Computed values

compound	symmetry	theory	result
PtS2	Fd-3m	DFT-r2SCAN	EFG Vzz (S) -6.41 ×10²¹ V/m²; S quadrupolar asymmetry parameter ηQ 0.00; absolute value of eQV_zz/h at the sulfur nucleus 10.8 MHz; highest NQR transition frequency for S 5.38 MHz
Na2CaUSe4	P2/m	r2SCAN+rVV10	EFG Vzz (Ca) 0.66 ×10²¹ V/m²; Ca quadrupolar asymmetry parameter ηQ 0.43; absolute value of eQV_zz/h at the calcium nucleus 0.647 MHz; highest NQR transition frequency for Ca 0.136 MHz
RbHgScTe3	Cmcm	r2SCAN+rVV10	EFG Vzz (Rb) 1.31 ×10²¹ V/m²; Rb quadrupolar asymmetry parameter ηQ 0.06; absolute value of eQV_zz/h at the rubidium nucleus 4.24 MHz; highest NQR transition frequency for Rb 2.12 MHz; EFG Vzz (Sc) 2.56 ×10²¹ V/m²; Sc quadrupolar asymmetry parameter ηQ 0.21
PdCuSb4	P21/c	DFT-r2SCAN	EFG Vzz (Pd) -1.86 ×10²¹ V/m²; Pd quadrupolar asymmetry parameter ηQ 0.38; absolute value of eQV_zz/h at the palladium nucleus 29.6 MHz; highest NQR transition frequency for Pd 8.66 MHz; EFG Vzz (Cu) -0.99 ×10²¹ V/m²; Cu quadrupolar asymmetry parameter ηQ 0.27